Formula; Space group; Theory; Remark; Heat of formation [eV/atom]
Cd₄PbS₅; R3m; WC; doubtful: it includes the strain energy of another functional's geometry; -0.6
Mg₅TiSn₂; C222; DFT-PBEsol; -; -0.1
LuAlTa₂O₈; P2/m; DFT-r2SCAN; -; -3.3
V₃MoCu₄Al₄; I4mm; PET-MAD-S 1.6 (machine-learned potential); -; -0.2